## Br1 S1 Sb1 (Pnma)
r2SCAN+rVV10 results
computed band gap: 1.96 eV
measured: band gap = 2.22 eV (SbSI type)

## Co7 Ti1 (Fm-3m)
DFT-r2SCAN results
mean atomic volume: 11.3 Å3/atom